Simulation summary

Crystal & Case & Theory & Remark & E$_{ads}$ − E$_{ads}$(clean surface), positive if weaker [eV] \\
\hline
adsorbed CuCl on the aluminum-terminated (001) surface of θ-phase CuAl$_2$ already carrying 3.4 CH$_3$CH(CH$_2$)CH$_3$ per square nanometer & slab area 1.46 × 10⁻¹⁴ cm² per cell & r²SCAN+rVV10//rev-vdW-DF2 & the same calculation in rev-vdW-DF2 missed its lab check on clean surfaces; the surface itself rearranges; an adsorbed state may be short-lived & 0.00 \\
NH$_2$ on the methylcyclopentadienyl-modified Ir(111) slab (initial MeCp surface density 1.9 per nm²) & slab area 1.61 × 10⁻¹⁴ cm² per cell & optB88-vdW//rev-vdW-DF2 & the same calculation in rev-vdW-DF2 missed its lab check on clean surfaces; the clean surface's cell may differ in width & 0.27 \\
COOH adsorbed on the Ru(0001) surface with 1.3 preadsorbed EtCp ligands per nm² & slab area 1.59 × 10⁻¹⁴ cm² per cell & r²SCAN+rVV10//rev-vdW-DF2 & the same calculation in rev-vdW-DF2 missed its lab check on clean surfaces; the clean surface's cell may differ in width & -0.16 \\
C$_6$H$_6$-precovered Mo(110) (2.3 C$_6$H$_6$ per nm²) with adsorbed H$_2$ & slab area 1.75 × 10⁻¹⁴ cm² per cell & RPBE//rev-vdW-DF2 & the same calculation in rev-vdW-DF2 missed its lab check on clean surfaces; it may split as it lands; the clean surface's cell may differ in width & 0.05 \\
N(CH$_3$)$_2$* on Si-terminated C54-TiSi$_2$(111) precovered with 8.8 Si*/nm² & slab area 1.82 × 10⁻¹⁴ cm² per cell & rev-vdW-DF2 & this method missed its lab check on clean surfaces; the surface itself rearranges; the search may have missed a lower arrangement of the layer; the clean surface's cell may differ in width & 0.04 \\
NH$_3$ on acac-precovered Rh(111) (1.3 acac/nm²) & 1.57 nm² cell, acac: acetylacetonate & RPBE//rev-vdW-DF2 & the same calculation in rev-vdW-DF2 missed its lab check on clean surfaces; the clean surface's cell may differ in width & -0.08 \\
Ni(acac)2 adsorbed on Al/Ni-terminated NiAl(110) precovered with 21.9 Ni per nm² & 1.64 nm² cell, acac: acetylacetonate & rev-vdW-DF2 & this method missed its lab check on clean surfaces; the program warned about an electronic state; it binds differently on the clean surface & -1.35 \\
SiHCl$_2$ on Ni/Si-terminated NiSi(111) with preadsorbed acac (1.9 nm⁻²) & 1.54 nm² cell, acac: acetylacetonate & RPBE//rev-vdW-DF2 & the same calculation in rev-vdW-DF2 missed its lab check on clean surfaces; the clean surface's cell may differ in width & 0.40 \\
H2 adsorbed on Si-terminated CoSi2(111) precovered with 2.0 Co(Cp) per nm² & slab area 1.49 × 10⁻¹⁴ cm² per cell & rev-vdW-DF2 & this method missed its lab check on clean surfaces; the clean surface's cell may differ in width & -0.05 \\
MoO$_2$Cl$_2$ on Si-terminated tetragonal MoSi$_2$(112) in the presence of preadsorbed chlorine (8.1 × 10¹⁴ atoms/cm²) & slab area 1.24 × 10⁻¹⁴ cm² per cell & optB88-vdW//rev-vdW-DF2 & the same calculation in rev-vdW-DF2 missed its lab check on clean surfaces; the surface itself rearranges; the layer rearranges into a higher form than its reference, and a lower one may exist; it may split as it lands; an adsorbed state may be short-lived; the layer has a lower arrangement that the search missed; may include a further rebuilding of the surface & 1.90 \\